Simulation summary

MS-PBEl predicts that Si2Te3 in P-31m has a N(E) within ~0.2 eV of EF of 0.352 states/eV per atom.
GGA-PBEsol predicts that Mo2V7 in C2/m has a Debye temperature from elastic constants of 345.5 K.